Computed values

Q: What does PBEsol give for F<sub>6</sub>Na<sub>2</sub>Th(11-20) [P-31m] (t<sub>film</sub> = 5.6 Å)?
A: The calculated smallest direct gap is 6.059 eV.

Task: estimate the HSE06 result for the (110) surface of Ag2HgGeS2Te2 [Fmm2] (9.0 Å film) (remark: doubtful: the cells may differ in a second way, such as a distortion that only some of them made, so their differences needn't come from the stated change).
Answer: calculated smallest direct gap 1.909 eV

Q: What does r2SCAN give for ordered Cs<sub>0.2</sub>Rb<sub>0.8</sub>Br(110) [I4/mmm] (t<sub>film</sub> = 3.5 Å)?
A: The calculated smallest direct gap is 4.894 eV.

Task: estimate the HSEsol result for the (101) surface of LuAgTe2 [P-421m] (7.7 Å film).
Answer: calculated smallest direct gap 2.135 eV

Task: estimate the HISS result for CaMg<sub>2</sub>O<sub>8</sub>P<sub>2</sub> [P-3].
Answer: calculated smallest direct gap 7.809 eV

Q: What does HSE06 give for AgBa<sub>2</sub>LiP<sub>2</sub>(11-20) [P-6m2] (t<sub>film</sub> = 11.1 Å)?
A: The calculated smallest direct gap is 1.153 eV.

Task: estimate the HSE06 result for HKSe<sub>3</sub>(100) [P-1] (t<sub>film</sub> = 18.9 Å).
Answer: calculated smallest direct gap 1.923 eV

Q: What does r2SCAN+rVV10 give for Ga<sub>2</sub>MgTe<sub>4</sub> [I-42m]?
A: The calculated smallest direct gap is 0.927 eV.

Q: What does r2SCAN+D3(BJ) give for an atomically thin sheet of AsSe<sub>2</sub> [C2] (1 monolayer)?
A: The calculated smallest direct gap is 2.207 eV.

Task: estimate the r2SCAN result for InLiO<sub>6</sub>Si<sub>2</sub> pyroxene(001) (t<sub>film</sub> = 7.6 Å).
Answer: calculated smallest direct gap 2.148 eV

Q: What does r2SCAN give for BaNa<sub>2</sub>Se<sub>4</sub>Si(100) [I-42m] (t<sub>film</sub> = 11.1 Å)?
A: The calculated smallest direct gap is 2.680 eV.

Q: What does HSE06 give for GeIrMnTi [F-43m]?
A: The calculated smallest direct gap is 2.023 eV.

Q: What does HSE12 give for O<sub>3</sub>Sn<sub>2</sub>Zn [Pmn2<sub>1</sub>]?
A: The calculated smallest direct gap is 2.070 eV.

Task: estimate the HSE06+D3(BJ) result for HfSeTe [Cm] (remark: doubtful).
Answer: calculated smallest direct gap 0.476 eV

Q: What does r2SCAN give for Al<sub>4</sub>As<sub>3</sub>InP<sub>2</sub>(100) [Imm2] (t<sub>film</sub> = 4.0 Å)?
A: The calculated smallest direct gap is 2.084 eV.

Task: estimate the LDA result for an atomically thin sheet of AsS<sub>6</sub>Sb<sub>3</sub> [Pmc2<sub>1</sub>] (1 monolayer).
Answer: calculated smallest direct gap 1.008 eV